First-principles data

formula	space group	case	theory	mean in-plane tensile surface stress [N/m]
SrCuF6	R-3m	(10-10) surface, ending in F over 2 F and SrCu	DFT (r2SCAN)	0.5
C3H9AsN6O4	P-1	(011) surface, ending in H over H2O2	r2SCAN+rVV10	0.1
HoAu4 intermetallic	I4/m, tetragonal	(101) slab, Au termination above Au and Ho	DFT (r2SCAN)	1.3
Tl3B3S10	P-1, triclinic	(011) slab, Tl termination above Tl and TlS2	DFT (r2SCAN)	0.2
CaIr2B2	Fddd	(001) surface, ending in Ir over CaB2	DFT (r2SCAN)	1.1
C12H12BN8Tl	P-1, triclinic	(001) slab, H (out of NH) termination above half a plane of C2H2, C, H, N (out of NH) and Tl	r2SCAN+rVV10	-0.1
hafnium zirconium silicide (HfZr2Si2)	P4/mbm, tetragonal	(110) slab, half a plane of Hf termination above Zr	DFT (r2SCAN)	1.2
La5Ru2Sn intermetallic	I4/mcm, tetragonal	(110) slab, half a plane of La4Ru2 termination above Ru	DFT (r2SCAN)	0.3
niobium sulfide (Nb2S9)	P-1, triclinic	(10-1) slab, S termination above S, S, S, S, S and 2 S	r2SCAN+rVV10	0.1
nickel monophosphide	Cmc2_1, orthorhombic	(100) slab, P termination above Ni	DFT (r2SCAN)	1.3
Y3Mg3AgAu2 intermetallic	P-62m, hexagonal	(10-10) slab, half a plane of YMgAg termination above Mg	DFT (r2SCAN)	0.7
alpha-lanthanum carbide	-	(110) slab, LaC2 termination above LaC2	DFT (r2SCAN)	1.3
SrIrIn4 intermetallic	Pmma, orthorhombic	(101) slab, half a plane of In termination above Sr	DFT (r2SCAN)	0.9
indium telluride (In3Te4)	R-3m, rhombohedral	(10-14) slab, Te termination above In	r2SCAN+rVV10	0.5
Y3ZnN	Pm-3m	(210) surface, ending in half a plane of YZn over Y2N	DFT (r2SCAN)	1.3
Ca3Au4 intermetallic	R-3, rhombohedral	(14-50) slab, Au termination above Ca	DFT (r2SCAN)	0.7